RbBi2F7 [R-3m] | PET-MAD, harmonic, on a structure that the potential relaxed and DFT didn't | lowest zone-center optical phonon frequency (MLIP, imaginary shown as negative) 3 cm⁻¹ | MLIP highest zone-center phonon frequency without the non-analytical correction 487 cm⁻¹ | lowest phonon frequency at cell-doubling wavevectors from a machine-learning potential (negative if imaginary) -48 cm⁻¹ | wavenumber of the largest imaginary mode from a machine-learned force field (written as negative, 0 if absent) -48 cm⁻¹ | MLIP maximum phonon frequency 493 cm⁻¹
cubic Ni3GaC [Pm-3m] | r2SCAN | magnetization M 0.00 μB per atom
monoclinic Ac2Zr3O9 [P2/c] | r2SCAN | calculated density 6.85 g/cm3 | E_hull (compound itself excluded from the hull) 30 meV per atom | cohesive energy per atom 7.28 eV per atom
K3Lu(BO3)2 [Pnma] | r2SCAN | absolute ratio of negative- to positive-Grüneisen mode contributions to thermal expansion at 300 K, calculated with r²SCAN 0.0 % | lowest axial thermal expansion coefficient α_min at 300 K from r²SCAN -2.6 10⁻⁶/K
rhombohedral Lu(H2PO2)3 [R-3] | r2SCAN | maximum phonon frequency ω_max at the Gamma point (no NAC) 2487 cm⁻¹ | phonon frequency ω of the strongest Raman-active mode with 700 < ω < 1400 cm⁻¹ 1087 cm⁻¹ | Raman scattering efficiency of the strongest peak in the 700–1400 cm⁻¹ range 81.5 10⁻⁹ per cm and steradian | total Raman efficiency S_tot in the 700–1400 cm⁻¹ window without LO lines 192.5 10⁻⁹ per cm and steradian | fraction of the full spectrum's integrated Raman intensity due to the strongest line from 700 to 1400 cm⁻¹ 14 %
rhombohedral MoZn9 [R-3m] | a learned potential, at 300 K with vibrations, on a structure that the potential relaxed and DFT didn't | vibrationally corrected equilibrium volume at 300 K (machine learning interatomic potential) 14.72 Å^3/atom
BeSnF4 [P21] | r2SCAN | calculated density 3.91 g/cm3 | cohesive energy per atom 4.71 eV per atom
tetragonal CaTl5PbH [P4/nmm] | r2SCAN+rVV10 | maximum plasma frequency over all directions 5.81 eV | ħω_p,max − ħω_p,min 5.18 eV
monoclinic CsKCd3O4 [Cm] | r2SCAN | electronic dielectric constant 4.45 | lowest optical phonon frequency at Γ 53 cm⁻¹ | highest zone-centre vibrational frequency including the LO shift 565 cm⁻¹ | average frequency of the IR-active modes 118 cm⁻¹
hexagonal MoNiP2 [P6_3/mmc] | r2SCAN, from the Fermi surface | average Drude plasma frequency 3.40 eV
delafossite LaCuO2 [R-3m] | r2SCAN | electronic part of the relative permittivity at the r²SCAN level 4.57
SnTaS2 [P63/mmc] | r2SCAN+rVV10 | magnetization M 0.00 μB per atom
trigonal BaMg2N2 [P-3m1] | an optimally tuned hybrid (PBE-based, with a spin-orbit correction) | calculated direct–fundamental bandgap difference (optimally tuned hybrid functional) 0.34 eV
Zn3PI3 [Pm] | r2SCAN+rVV10 | mean atomic volume 29.2 Å^3/atom
tetragonal CsCd2Sb2 [I4/mmm] | PBEsol | line resistivity at 8 nm linewidth and 300 K (square cross-section) 58.3 μΩ cm
K2Sn2O3 [R32] | r2SCAN, of the electrons alone, at long wavelengths | refractive index (RI) 2.148 | birefringence Δn 0.202
rhombohedral NaLuTe2 [R-3m] | r2SCAN+rVV10 | lowest optical phonon frequency at Γ 97 cm⁻¹ | highest zone-centre vibrational frequency including the LO shift 194 cm⁻¹
SrPd9P3Te2 [P63/mmc] | r2SCAN | mean atomic volume 18.9 Å^3/atom
monoclinic RbIBrCl [P2_1/m] | r2SCAN+rVV10 | formation energy -1.17 eV per atom
cubic AgIr2S4 [Fd-3m] | r2SCAN | hyperbolic window width ΔE 0.00 eV | C* 6 | L* 62 | CIE a* 0.00 | CIE b* -6 | minimum plasma energy over polarizations 2.10 eV
Ga2Se5 [P21] | r2SCAN+D4 | E_hull (compound itself excluded from the hull) 38 meV per atom
rhombohedral Cu2OF3 [R-3] | r2SCAN | mean atomic volume 10.7 Å^3/atom
RbFeSe2 [C2/c] | r2SCAN+rVV10 | mean atomic volume 29.0 Å^3/atom
orthorhombic BeW2O7 [Pnn2] | PBE | magnetization M 0.00 μB per atom